gas-phase dissociative electron attachment e⁻ + Ta(NEtMe)2 → Ta(NEtMe) + NEtMe⁻ by r²SCAN-D4//ωB97X-D3(BJ) (remark: not checked against measurements) -> thermodynamic threshold energy at 0 K 3.35 eV
fragmentation of vapor-phase BCl2(AsH3) on electron capture into a structurally rearranged BCl(AsH3)⁻ ion and a neutral chlorine atom by PBE0-D3(BJ)//ωB97X-D3(BJ) (remark: not checked against measurements) -> thermodynamic threshold energy at 0 K 0.83 eV
the gas-phase ion-pair formation e⁻ + Mo(CO)3(PH3) → Mo(CO)3⁻ + PH3⁺ + e⁻ by r²SCAN-D4//ωB97X-D3(BJ) (remark: not checked against measurements) -> thermodynamic threshold energy at 0 K 9.60 eV
gas-phase dissociative electron attachment e⁻ + SiH2MeCl → SiH2Cl + CH3⁻ by B2GP-PLYP-D3(BJ)//ωB97X-D3(BJ) (remark: not checked against measurements) -> thermodynamic threshold energy at 0 K 3.85 eV
gas-phase dissociative ionization e⁻ + TaO(OMe)2 → TaO(OMe) + OCH3⁺ (rearranged) + 2 e⁻ by CCSD(T)//ωB97X-D3(BJ) (remark: not checked against measurements) -> thermodynamic threshold energy at 0 K 12.10 eV
As(NH2) + H⁻ channel of DEA to gaseous AsH(NH2) by PBE0-D3(BJ)//ωB97X-D3(BJ) (remark: not checked against measurements; a ground state's spin is unsure) -> thermodynamic threshold energy at 0 K 2.25 eV
gas-phase ion-pair formation e⁻ + Ta(tBu)F4 → Ta(tBu)F3⁺ (rearranged) + F⁻ + e⁻ by ωB97M-V//ωB97X-D3(BJ) (remark: not checked against measurements) -> thermodynamic threshold energy at 0 K 9.25 eV
gas-phase dissociative ionization e⁻ + ZrF4(py) → ZrF3(py) + F⁺ + 2 e⁻, py: pyridine by B2GP-PLYP-D3(BJ)//ωB97X-D3(BJ) (remark: not checked against measurements) -> thermodynamic threshold energy at 0 K 24.05 eV
gas-phase electron–MoBr2(CO) collision process yielding the MoBr(CO)⁺ fragment ion, a neutral Br atom and 2 free electrons by r²SCAN-D4//ωB97X-D3(BJ) (remark: not checked against measurements) -> thermodynamic threshold energy at 0 K 11.13 eV
gas-phase ion-pair formation e⁻ + GaMe2(AsH3) → GaMe(AsH3)⁺ + CH3⁻ + e⁻ by CCSD(T)//ωB97X-D3(BJ) (remark: not checked against measurements) -> thermodynamic threshold energy at 0 K 8.56 eV
gas-phase dissociative electron attachment e⁻ + SnMeCl3 → SnMeCl2 + Cl⁻ by r²SCAN-D4//ωB97X-D3(BJ) (remark: not checked against measurements) -> thermodynamic threshold energy at 0 K 0.13 eV
gas-phase ion-pair formation e⁻ + HBr → Br⁻ + H⁺ + e⁻ by PBE0-D3(BJ)//ωB97X-D3(BJ) (remark: not checked against measurements) -> thermodynamic threshold energy at 0 K 13.99 eV
the gas-phase dissociative electron attachment e⁻ + BuPO3H2 → nBu + PO(OH)2⁻, parent molecule: butylphosphonic acid by PBE0-D3(BJ)//ωB97X-D3(BJ) (remark: not checked against measurements) -> thermodynamic threshold energy at 0 K 1.55 eV
gas-phase dissociative electron attachment e⁻ + CF2=CFCH=CH2 → CH2CHCCF2 + F⁻, parent molecule: 1,1,2-trifluoro-1,3-butadiene by ωB97M-V//ωB97X-D3(BJ) (remark: not checked against measurements) -> thermodynamic threshold energy at 0 K 1.50 eV
gas-phase electron–SeBr(NH2) collision process yielding the Se(NH2)⁺ fragment ion, a neutral Br atom and 2 free electrons by ωB97M-V//ωB97X-D3(BJ) (remark: not checked against measurements; spin-contaminated) -> thermodynamic threshold energy at 0 K 10.53 eV
gas-phase dissociative electron attachment e⁻ + ZnEt(NHtBu) → Zn(NHtBu)⁻ + C2H5 by B2GP-PLYP-D3(BJ)//ωB97X-D3(BJ) (remark: not checked against measurements) -> thermodynamic threshold energy at 0 K 1.69 eV
gas-phase dissociative ionization e⁻ + Ru(acac)2(CO) → Ru(acac)(CO) + acac⁺ (rearranged) + 2 e⁻, acac: acetylacetonato by B2GP-PLYP-D3(BJ)//ωB97X-D3(BJ) (remark: not checked against measurements) -> thermodynamic threshold energy at 0 K 12.29 eV
the gas-phase ion-pair formation e⁻ + RuOF2 → RuOF⁺ + F⁻ + e⁻ by PBE0-D3(BJ)//ωB97X-D3(BJ) (remark: not checked against measurements) -> thermodynamic threshold energy at 0 K 10.13 eV
dissociative electron ionisation of an isolated CHFClBr molecule giving neutral CHFBr, Cl⁺ and 2 outgoing electrons by PBE0-D3(BJ)//ωB97X-D3(BJ) -> thermodynamic threshold energy at 0 K 16.35 eV
gas-phase electron–NH2F collision process yielding the NHF⁺ fragment ion, a neutral H atom and 2 free electrons by ωB97M-V//ωB97X-D3(BJ) (remark: not checked against measurements; a ground state's spin is unsure) -> thermodynamic threshold energy at 0 K 15.45 eV
gas-phase dissociative electron attachment e⁻ + SbH2(NEtMe) → SbH2 + NEtMe⁻ by ωB97M-V//ωB97X-D3(BJ) (remark: not checked against measurements) -> thermodynamic threshold energy at 0 K 1.41 eV
the gas-phase dissociative electron attachment e⁻ + SnH2Et2 → SnH2Et⁻ + C2H5 by ωB97M-V//ωB97X-D3(BJ) (remark: not checked against measurements) -> thermodynamic threshold energy at 0 K 0.98 eV
the gas-phase dissociative electron attachment e⁻ + ZrMe → Zr⁻ + CH3 by r²SCAN-D4//ωB97X-D3(BJ) (remark: not checked against measurements; a ground state's spin is unsure; an atom's spin-orbit lowering may be too small) -> thermodynamic threshold energy at 0 K 1.98 eV
the gas-phase ion-pair formation e⁻ + Ge(iPr)Cl3 → GeCl3⁻ + iPr⁺ + e⁻ by B2GP-PLYP-D3(BJ)//ωB97X-D3(BJ) (remark: not checked against measurements) -> thermodynamic threshold energy at 0 K 6.72 eV